Simulation summary

Task: estimate the spin-polarised G0W0@HSE06 (with r2SCAN+U's spin-orbit coupling added) result for Mg3FeO4 (C2/m).
Answer: CBM spin splitting (G0W0+SOC, HSE06 starting point) 0.00 eV, HSE06+G0W0 band gap with spin-orbit coupling 3.81 eV and energy of the lowest unoccupied d state above the CBM (G0W0 on HSE06, with SOC) 0.23 eV

Q: What does spin-polarised G0W0@HSE06 (with PBEsol+U's spin-orbit coupling added) give for V2SiO4 (Fd-3m)?
A: The CBM spin splitting (G0W0+SOC, HSE06 starting point) is 0.00 eV, the HSE06+G0W0 band gap with spin-orbit coupling is 3.55 eV and the energy of the lowest unoccupied d state above the CBM (G0W0 on HSE06, with SOC) is 0.00 eV.

Task: estimate the spin-polarised G0W0@HSE06 (with PBEsol+U's spin-orbit coupling added) result for CrVO4-type vanadium(III) orthophosphate.
Answer: CBM spin splitting (G0W0+SOC, HSE06 starting point) 0.00 eV, HSE06+G0W0 band gap with spin-orbit coupling 4.29 eV and energy of the lowest unoccupied d state above the CBM (G0W0 on HSE06, with SOC) 0.00 eV

Task: estimate the spin-polarised G0W0@HSE06 (with PBEsol+U's spin-orbit coupling added) result for MgCrVO4 (Imma).
Answer: CBM spin splitting (G0W0+SOC, HSE06 starting point) 0.98 eV, HSE06+G0W0 band gap with spin-orbit coupling 3.25 eV and energy of the lowest unoccupied d state above the CBM (G0W0 on HSE06, with SOC) 0.00 eV

Task: estimate the spin-polarised G0W0@HSE06 (with r2SCAN+U's spin-orbit coupling added) result for double perovskite Ba2NiMoO6 (Fm-3m).
Answer: CBM spin splitting (G0W0+SOC, HSE06 starting point) 0.00 eV, HSE06+G0W0 band gap with spin-orbit coupling 3.98 eV and energy of the lowest unoccupied d state above the CBM (G0W0 on HSE06, with SOC) 0.00 eV

Task: estimate the spin-polarised G0W0@HSE06 (with r2SCAN+U's spin-orbit coupling added) result for Sc3VO6 (R-3).
Answer: CBM spin splitting (G0W0+SOC, HSE06 starting point) 0.96 eV, HSE06+G0W0 band gap with spin-orbit coupling 3.53 eV and energy of the lowest unoccupied d state above the CBM (G0W0 on HSE06, with SOC) 0.00 eV

Task: estimate the spin-polarised G0W0@HSE06 (with r2SCAN+U's spin-orbit coupling added) result for ZrV2O6 (Cm).
Answer: CBM spin splitting (G0W0+SOC, HSE06 starting point) 0.00 eV, HSE06+G0W0 band gap with spin-orbit coupling 2.93 eV and energy of the lowest unoccupied d state above the CBM (G0W0 on HSE06, with SOC) 0.00 eV

Task: estimate the spin-polarised G0W0@HSE06 (with r2SCAN+U's spin-orbit coupling added) result for Cu(AsF6)F (Imma).
Answer: CBM spin splitting (G0W0+SOC, HSE06 starting point) 0.00 eV, HSE06+G0W0 band gap with spin-orbit coupling 8.21 eV and energy of the lowest unoccupied d state above the CBM (G0W0 on HSE06, with SOC) 0.00 eV

Q: What does spin-polarised G0W0@HSE06 (with r2SCAN+U's spin-orbit coupling added) give for delafossite copper(I) ferrite (R-3m)?
A: The CBM spin splitting (G0W0+SOC, HSE06 starting point) is 0.00 eV, the HSE06+G0W0 band gap with spin-orbit coupling is 1.76 eV and the energy of the lowest unoccupied d state above the CBM (G0W0 on HSE06, with SOC) is 0.00 eV.

Task: estimate the spin-polarised G0W0@HSE06 (with r2SCAN+U's spin-orbit coupling added) result for MgV4O10 (P-1).
Answer: CBM spin splitting (G0W0+SOC, HSE06 starting point) 0.37 eV, HSE06+G0W0 band gap with spin-orbit coupling 2.88 eV and energy of the lowest unoccupied d state above the CBM (G0W0 on HSE06, with SOC) 0.00 eV

Q: What does spin-polarised G0W0@HSE06 (with r2SCAN+U's spin-orbit coupling added) give for NiGaO3 (P-1)?
A: The CBM spin splitting (G0W0+SOC, HSE06 starting point) is 0.00 eV, the HSE06+G0W0 band gap with spin-orbit coupling is 2.52 eV and the energy of the lowest unoccupied d state above the CBM (G0W0 on HSE06, with SOC) is 0.00 eV.

Task: estimate the spin-polarised G0W0@HSE06 (with r2SCAN+U's spin-orbit coupling added) result for β-manganese(II) pyrovanadate (C2/m).
Answer: CBM spin splitting (G0W0+SOC, HSE06 starting point) 0.24 eV, HSE06+G0W0 band gap with spin-orbit coupling 2.66 eV and energy of the lowest unoccupied d state above the CBM (G0W0 on HSE06, with SOC) 0.00 eV

Q: What does spin-polarised G0W0@HSE06 (with r2SCAN+U's spin-orbit coupling added) give for Li2Mn3F8 (P-1)?
A: The CBM spin splitting (G0W0+SOC, HSE06 starting point) is 0.26 eV, the HSE06+G0W0 band gap with spin-orbit coupling is 7.53 eV and the energy of the lowest unoccupied d state above the CBM (G0W0 on HSE06, with SOC) is 2.53 eV.

Q: What does spin-polarised G0W0@HSE06 (with r2SCAN+U's spin-orbit coupling added) give for Mn2AlCr3S8 (R-3m)?
A: The CBM spin splitting (G0W0+SOC, HSE06 starting point) is 0.00 eV, the HSE06+G0W0 band gap with spin-orbit coupling is 2.85 eV and the energy of the lowest unoccupied d state above the CBM (G0W0 on HSE06, with SOC) is 0.00 eV.

Q: What does spin-polarised G0W0@HSE06 (with PBEsol+U's spin-orbit coupling added) give for CuCrO2 (R-3m)?
A: The CBM spin splitting (G0W0+SOC, HSE06 starting point) is 0.00 eV, the HSE06+G0W0 band gap with spin-orbit coupling is 3.31 eV and the energy of the lowest unoccupied d state above the CBM (G0W0 on HSE06, with SOC) is 0.00 eV.

Task: estimate the spin-polarised G0W0@HSE06 (with r2SCAN+U's spin-orbit coupling added) result for NiMnF6 (R-3).
Answer: CBM spin splitting (G0W0+SOC, HSE06 starting point) 0.62 eV, HSE06+G0W0 band gap with spin-orbit coupling 5.26 eV and energy of the lowest unoccupied d state above the CBM (G0W0 on HSE06, with SOC) 0.00 eV